DFT results

gamma′-Co$_3$Ta, tantalum-site magnesium (Mg$_{Ta}$), 1 in 8 by HSE06 → density of states within about 0.4 eV of the Fermi level 0.283 states/eV per atom
InNi$_2$Zr$_2$(110) slab (space group Cmmm, orthorhombic), 11.3 Å film by BEEF-vdW → density of states within about 0.2 eV of the Fermi level 0.871 states/eV per atom
ZnAuY$_2$(110) slab (space group Fm-3m, cubic), 5.0 Å film by PBEsol → work function 3.46 eV
CuTi2Te4 (space group I41/amd), Ag substituting for Cu, 1 in 4 by HSE06 (remark: doubtful: it includes the strain energy of another functional's geometry) → substitution energy -0.08 eV
Mo$_3$S$_5$Te, neutral vacancy on the molybdenum sublattice (V$_{Mo}$) (next to 5 S and 1 Te) in a sheet, 27-atom cell by LDA (remark: doubtful) → work function 5.06 eV
Ca4Pt3Ag (space group R-3m), (10-10) surface, 7.1 Å film by r2SCAN → density of states within about 0.2 eV of the Fermi level 0.290 states/eV per atom
LiMgH3 (space group R-3), Co substituting for Li, 1 in 8 by MGGAC → net spin moment of the cell 2.002 μB, largest spin moment on one atom 1.787 μB
CuZr$_2$Hf(110) slab (space group P4/mmm, tetragonal), 11.1 Å film by HISS (remark: doubtful: it includes the strain energy of another functional's geometry) → surface energy 1.82 J/m²
Hf4Zr2Ti2AsS15 (space group P1) by HSE06+D3(BJ) → computed widest gap near the Fermi level 0.639 eV, computed gap between filled and empty levels 0.000 eV
HgCd$_3$Se$_2$Te$_2$ (space group Cmm2, orthorhombic), selenium-site phosphorus (P$_{Se}$), 1 in 8 by r2SCAN → lattice constant a 8.962 Å, lattice constant b 8.910 Å, lattice constant c 6.358 Å, mean distance from the doped site to its 4 nearest neighbours 2.499 Å, change in volume per atom -1.015 %
Ga$_3$InP$_2$As$_2$(010) slab (space group Cm, monoclinic), 10.0 Å film by BLYP+D3 → computed smallest direct gap 1.131 eV
Si$_6$C (space group R3m, rhombohedral), neutral silicon-on-carbon antisite (Si$_{C}$) (site 1 of 2), 42-atom cell, Si-rich by HSE06 (remark: doubtful: it includes the strain energy of another functional's geometry) → defect formation energy -0.27 eV
HfCu$_2$Se$_2$Te (space group P-1, triclinic), selenium-site arsenic (As$_{Se}$) (next to 3 Cu and 1 Hf), 1 in 8 by PBEsol → substitution energy 1.48 eV
GaPt$_2$Zr$_2$(010) slab (space group C2/c, monoclinic), 5.6 Å film by PBEsol → work function 3.82 eV
ZnBi2F12, sheet by HSE06 → electron affinity 7.77 eV
PbO2 (space group Pnma), Si substituting for Pb, 1 in 8 by PBEsol → substitution energy -4.13 eV
Ag$_3$AuBa$_8$ (space group R-3m, rhombohedral), neutral gold-on-silver antisite (Au$_{Ag}$), 24-atom cell by r2SCAN → density of states within about 0.4 eV of the Fermi level 1.009 states/eV per atom
PdNi$_3$Y$_4$Si$_2$ (space group Cm, monoclinic) by PET-OMat-S (machine-learned potential) → energy of formation -0.71 eV per atom
AlGa$_2$N$_2$P(100) slab (space group Imm2, orthorhombic), 10.2 Å film by PBEsol+D3(BJ) (remark: doubtful: it includes the strain energy of another functional's geometry) → surface energy 1.59 J/m²
VCsCl$_6$(110) slab (space group F-43m, cubic), 10.6 Å film by r2SCAN → electron affinity 6.34 eV
SnV$_8$(101) slab (space group I4/mmm, tetragonal), 11.5 Å film by r²SCAN+SOC → work function 3.65 eV
La$_6$Te$_3$SeS$_2$ (space group C2/m, monoclinic) by HSE06 → density of states within about 0.4 eV of the Fermi level 0.348 states/eV per atom
CoFe$_5$ (space group P-3m1, trigonal), cobalt-site zinc (Zn$_{Co}$), 12.5% Zn by r²SCAN+rVV10 → density of states within about 0.4 eV of the Fermi level 0.992 states/eV per atom, spin polarisation near the Fermi level -73.32 %, net spin moment of the cell 123.5 μB, largest spin moment on one atom 2.882 μB
Zn$_3$AuCa(100) slab (space group I4mm, tetragonal), 8.1 Å film by r2SCAN → work function 3.58 eV
KPdH (space group Cmcm), (100) surface, 5.4 Å film by vdW-DF2 → electron affinity 2.57 eV
Fe3Al (space group Fm-3m), Pt substituting for Fe (next to 4 Al and 4 Fe), 16.7% Pt by PBEsol+DMFT → largest lasting moment of a d shell in the paramagnet 2.421 μB, largest instantaneous moment of a d shell 2.678 μB
YZr3Cu2 (space group P4mm) by r²SCAN+D3(BJ) → volume 20.0 Å³ per atom
BaO$_6$Cl$_2$(010) slab (space group Fdd2, orthorhombic), 10.0 Å film by HSE06 → electron affinity 1.04 eV
SnSi2Ge3 (space group Cmc21), (010) surface, 10.5 Å film, hydrogen-capped by HSE12s (remark: doubtful: this k-mesh is coarse for a metal) → ionization potential 4.08 eV
SnSi$_3$C$_2$Ge$_2$ (space group Fmm2, orthorhombic), neutral vacancy on the silicon sublattice (V$_{Si}$) (site 1 of 2), 32-atom cell, from the pure elements by rev-vdW-DF2 (remark: doubtful: it includes the strain energy of another functional's geometry) → defect formation energy 0.12 eV
GaFeCr$_2$N (space group P4/mmm, tetragonal), neutral iron-on-chromium antisite (Fe$_{Cr}$), 30-atom cell by r²SCAN+rVV10 → density of states within about 0.4 eV of the Fermi level 0.689 states/eV per atom, spin polarisation near the Fermi level 0.47 %, net spin moment of the cell 43.57 μB, largest spin moment on one atom 2.510 μB
Al$_2$Ru (space group I4/mmm, tetragonal), aluminum-site arsenic (As$_{Al}$), 1 in 18 by TM → net spin moment of the cell 0.000 μB, largest spin moment on one atom 0.000 μB